With DFT-PBEsol, we obtain for SrTeH2F4 (space group P-1) (remark: doubtful) a mean distance from F to its nearest neighbour of 2.076 Å.